At the r²SCAN+rVV10 level, LiGaS2 in P-4m2 (face: (0 0 1)) shows an area fraction of {001} facets in the Wulff shape of 8 %. At the derived from HSE06, and from the study of doping limits (r²SCAN, against HSE06's band edges) level, Zr2ON2 in Ibca shows a doping-limit window width of 0.07 eV. Experimentally, Al2O3 (sapphire, R-3c) has a bulk modulus of 252 GPa (298 K). At the r²SCAN level, θ-Al₂O₃ shows a bulk modulus K of 205 GPa. According to r²SCAN+D4, LuTe3 in P21/m has a ρ of 6.90 g/cm3, an energy relative to competing phases of 122 meV/atom and a N(EF) of 0.31 per eV per atom. At the r²SCAN+rVV10 level, Cd₁₃TeS₁₂ in R3̄, no. 148 shows a magnetic moment per atom of 0.0 μ_B/atom. According to PBEsol, at the ground state's structure, SrCa₂AlO₄F in I4/mcm, no. 140 (site: Sr) has an estimated energy separation from the Ce³⁺ 5d state to the conduction band minimum of 0.38 eV. According to r²SCAN+U, the cobalt palladium oxide CoPdO₂ in C2/m, no. 12 has a formation energy per atom of -0.8 eV per atom. At the r²SCAN level, the (001) surface plane of Rb-Ca-Au compound RbCa₂Au₄ in Immm, no. 71 shows a work function of 1.6 eV.